When the reaction P=O + HCl → P(Cl)-OH of one molecule with one P=O bond in amorphous Si28B6P4O75 (BPSG, 3 B : 2 P : 14 Si) (at one 1.45 Å bond picked for a low transition state and for a low product, with the attacked P bonded to 4 O, and the double bond's O to 1 P) is calculated with PBE0-D3(BJ) on r2SCAN+rVV10 geometries (remark: the same calculation in r2SCAN+rVV10 missed its lab check on reaction energies; the glass is a bond-switching model), the energy change on reaction, starting from the free gas and the gas-free glass (negative when favoured) is 0.29 eV.

When the reaction Ni(acac)* + H* → Ni* + Hacac* on Al-terminated Ni2Al3(10-11) (Hacac: acetylacetone (enol), acac: acetylacetonate) is calculated with optB88-vdW//rev-vdW-DF2 (remark: this method puts whole depositions too far uphill), the reaction energy relative to isolated adsorbed species, without coadsorbate interactions is 0.82 eV.

We ran HSE06 on r2SCAN geometries on Zn2SnO4 (P4122) with F at 3.1×10²¹ cm⁻³ on 6.25% of O sites (periodic array of neutral dopants, site beside 3 Zn and 1 Sn, at the undoped r2SCAN lattice, site symmetry 1, no spin-orbit coupling) (remark: not checked against measurements; another form is close in energy, and other methods may prefer it) and found that its penetration of the Fermi level into the conduction band of the impurity-free host with as many electrons in a uniform positive background is 2.056 eV.

When the reaction Hf-O + HBr → Hf-Br + H-O of one molecule with one Hf-O bond in Hf2Si2O5N2 glass (at one 2.09 Å bond picked as typical, with the attacked Hf bonded to 5 O and 2 N, and the leaving O to 3 Hf at angles of 99° and 132° to the bond) is calculated with PBE0-D3(BJ) on r2SCAN+rVV10 geometries (remark: the same calculation in r2SCAN+rVV10 missed its lab check on reaction energies; a learned potential made the glass; other bonds change too; the search is unsure in glasses with a metal; the molecule splits at another bond first; the attacked bond doesn't fully break), the energy change on reaction, starting from the free gas and the gas-free glass (negative when favoured) is 1.46 eV.

We ran HSE06 on Mo on Zr's site in monoclinic ZrO2 (space group P21/c) (in its lowest form at each charge) (remark: the supercell may bias an open shell's anisotropy; not checked against measurements) and found that its ΔE_f (q = 0) at a hydrostatic volume change ΔV/V_0 = -1.5% is -66 meV, its ΔE_f (q = 0) at a hydrostatic volume change ΔV/V_0 = +1.5% is 72 meV, its strain-induced shift in formation energy under -2% in-plane biaxial strain on (001), charge state q = 0 is -117 meV, its strain-induced shift in formation energy under +2% in-plane biaxial strain on (001), charge state q = 0 is 85 meV, its change in defect formation energy at -1% strain under uniaxial stress along [100], charge state 0 is -10 meV and its change in defect formation energy at +1% strain under uniaxial stress along [100], charge state 0 is 12 meV.

We ran optB86b-vdW on r2SCAN geometries on vacancy-mediated Mo diffusion in RhAl (space group No. 221) (on Al's site, paired with a vacancy of Al) (remark: not checked against measurements; activation energies built on it missed their lab check) and found that its barrier to long-range 3D migration is 2.92 eV and its maximum saddle-point energy of the dopant-moving jumps, with the lowest dopant–vacancy pair as zero is 2.92 eV.

We ran harmonic transition-state theory on optB88-vdW//rev-vdW-DF2 on H elimination from cyclo[CH2CH2CHCHCH]* on Ir(100) to give CpH* + H* (remark: the same calculation in rev-vdW-DF2 missed its lab check on barriers) and found that its log10 of the forward rate constant in s⁻¹ at 200 °C is 11.8, its log10 of the forward rate constant in s⁻¹ at 300 °C is 12.1, its log10 of the forward rate constant in s⁻¹ at 400 °C is 12.2 and its lg(k_rev/s⁻¹) at 300 °C, site-normalised, unit coverages is 4.8.

When the etch step *Ti + *OH + HF(g) → *Ti-F + H2O(g) (HF turning OH into H2O; once the site has reacted with 1 HF) on bare rutile TiO2(110) (1.15 nm² cell) is calculated with rev-vdW-DF2//r2SCAN+rVV10 (remark: not checked against measurements; a better way to the gas may need less; no saddle was found; sensitive to the slab's thickness), the overall activation energy with desorption included, taken as the largest climb from any state to a later one is 1.49 eV.